We ran r2SCAN on r2SCAN+rVV10 geometries on a C atom (bonded to 3 H and O; one of 3 alike) of intact adsorbed Si(nPr)(OMe)3 on SiO$_{2}$ (amorphous, dried, strained and exposed Si, free OH: 1.4/nm²) (adsorbed at an areal density of 0.69/nm²) (remark: one small patch, and a learned potential made the glass; the surface is metastable, as it has a lower form) and found that its Bader charge of C (ground state) is 0.41 e, its Bader charge of C (with the core hole, counting its charge) is -0.59 e, its adsorbate's gain of Bader electrons with the core hole (which overstates the charge transfer) is 0.10 and its range of the initial-state C 1s shifts over the like atoms (highest less lowest) is 0.41 eV.

When a C atom (bonded to H, 2 C and Zr; one of 5 alike) of intact adsorbed ZrCp(NMe2)3 on clean Si(100)-p(2×2) surface with asymmetric dimers (adsorbed at an areal density of 0.85/nm²) is calculated with r2SCAN on r2SCAN+rVV10 geometries (remark: partly dissociated, with a bond stretched by over 18%), the Bader charge of C (ground state) is -0.14 e and the range of the initial-state C 1s shifts over the like atoms (highest less lowest) is 0.13 eV.

We ran r2SCAN on r2SCAN+rVV10 geometries on a C atom (bonded to 2 H, C and S) of intact adsorbed BuSH on pristine Ru(0001) (adsorbed at an areal density of 0.99/nm²) (remark: at best metastable, as a reacted form is lower) and found that its Bader charge of C (ground state) is -0.10 e, its Bader charge of C (with the core hole, counting its charge) is -1.08 e and its adsorbate's gain of Bader electrons with the core hole (which overstates the charge transfer) is 0.68.

When a C atom (bonded to 2 O and C, and to Mo of the surface) of intact adsorbed tBuCOOH on pristine Mo(110) (adsorbed at an areal density of 0.89/nm²) is calculated with r2SCAN on r2SCAN+rVV10 geometries, the Bader charge of C (ground state) is 0.63 e, the Bader charge of C (with the core hole, counting its charge) is -0.11 e and the adsorbate's gain of Bader electrons with the core hole (which overstates the charge transfer) is 0.70.